{"formula": "C₆H₉N₃S₂", "sg": "P2₁", "case": "(001)-plane biaxial strain: -3%", "xc": "LDA", "calculated band gap [eV]": 1.61}
{"formula": "CoUPbBaO₆", "sg": "P4/nmm", "xc": "TM", "remark": "doubtful", "calculated band gap [eV]": 0.00}
{"formula": "PtRu₂W", "sg": "Amm2", "xc": "GGA-PBEsol", "calculated band gap [eV]": 0.00}
{"formula": "AlTa₃", "sg": "P4/mmm", "experimental value": "AlTa3 (phase not stated): band gap = 0 eV (metallic, no gap)", "xc": "HSE06", "calculated band gap [eV]": 0.00}
{"formula": "Sn9Ge3Si8", "sg": "C2", "case": "-1% uniaxial strain along [001]", "xc": "BEEF-vdW", "calculated band gap [eV]": 0.00}
{"formula": "IrLaSbO₆", "sg": "P312", "case": "keeping the LaTaSbO₆ lattice", "xc": "GGA-PBEsol", "calculated band gap [eV]": 0.00}
{"formula": "Pd8AuGe2", "sg": "C2/m", "case": "+3% biaxial strain in the (001) plane, other dimensions held", "xc": "GGA-PBEsol", "calculated band gap [eV]": 0.00}
{"formula": "MoV₂CrN₄", "sg": "P3̄m1", "case": "P3̄m1-ordered, unlike-pair fraction 9%", "xc": "GGA-PBEsol", "calculated band gap [eV]": 0.00}
{"formula": "AlYO₂S", "sg": "P4mm", "case": "(001)-plane biaxial strain: -3.6%", "xc": "HSE06", "calculated band gap [eV]": 4.56}
{"formula": "ordered Cd₀.₅Mg₀.₅S₀.₅Se₀.₅", "sg": "Pmm2", "xc": "HSE06", "calculated band gap [eV]": 2.51}
{"formula": "CuCo₃Zr₈", "sg": "C222", "case": "(010)-plane biaxial strain: -0.5%", "xc": "GGA-PBEsol", "calculated band gap [eV]": 0.00}
{"formula": "PtZr₂S₆", "sg": "P3̄1m", "case": "(0001)-plane biaxial strain: +2%", "xc": "HSE06+D3", "calculated band gap [eV]": 2.07}
{"formula": "PbAlFe", "sg": "I4mm", "xc": "GGA-PBEsol", "calculated band gap [eV]": 0.00}
{"formula": "Zn₁₂Cr", "sg": "Im3̄", "xc": "HSE06", "remark": "not the ground state", "calculated band gap [eV]": 0.00}
{"formula": "Al2Ti2O7", "sg": "C2/c", "case": "+2.25% uniaxial strain along [001], other dimensions held", "xc": "r2SCAN+rVV10", "calculated band gap [eV]": 3.96}
{"formula": "Zn₂Hg₄SeTe₅", "sg": "Cm", "xc": "M06-SX", "calculated band gap [eV]": 0.48}